crystal  symmetry  case  theory  remark  result
ScYN2(010) surface  C2/m  5.0 Å film  HSEsol  doubtful: the step to a band edge, which was taken from another method's bands, may not hold here  calculated lowest direct bandgap 1.099 eV
PbGe3STe2Se  Pm  -  DFT (LDA)  doubtful: the gap is so narrow that the bands may be inverted  electron band mass 0.26 m_e
Te5Se  P1  -  DFT (PBEsol)  -  density ρ 6.552 g/cc; average distance from each atom to its closest neighbor 2.796 angstrom; unit cell dimension a 4.241 angstrom; b-axis lattice constant 7.177 angstrom; unit-cell parameter c 7.224 angstrom; mean Te–neighbor distance (2 nearest neighbors) 2.854 angstrom
Al6Ni2TaTi3  P2/m  -  DFT (PBEsol)  -  min. internuclear distance 2.426 angstrom
GeSi7  Fmm2  -  DFT (PBE)  -  volume per atom 20.9 A^3/atom
Sn2Ge2C  Cm  (010) surface, 3.9 Å film  DFT (PBE)  -  VBM depth below vacuum 4.50 eV
Pt2Nb(010) surface  Immm  7.9 Å film  DFT (PBE)  doubtful: it includes the strain energy of another functional's geometry  surface energy σ 2.74 J/m²
TiTaC  P3m1  (11-20) surface, 10.7 Å film  DFT (r2SCAN)  -  electron work function 3.38 eV
Al3CuNiPt  R3m  -  DFT (r2SCAN)  -  unit cell dimension a 4.027 angstrom; unit-cell parameter c 20.22 angstrom
Ni3Pt2  -  slab cut parallel to the (100) plane, about 8 Å thick ({211} on the underlying cubic axes), with Au for the outermost Pt  optB88-vdW  -  electron work function 5.31 eV
Hf2ZrS6  C2/m  sheet, 1 layer  PBE+D3(BJ)  -  VBM depth below vacuum 6.36 eV
Sn2PbBaF8  C2/m  -  DFT (LDA)  doubtful: it includes the strain energy of another functional's geometry  ΔHf -2.81 eV per atom